Simulation summary

Al4PN3 (space group Pm-3m) by PBEsol (remark: doubtful: the cell and its end members may not have kept one structure) -> energy of mixing from AlN and AlP in the Fm-3m structure 552.9 meV/atom
cubic Al$_4$P$_3$N (space group #221) by PET-OMat-S (machine-learned potential) (remark: doubtful: the cell and its end members may not have kept one structure) -> energy of mixing from AlN and AlP in the Fm-3m structure 375.6 meV/atom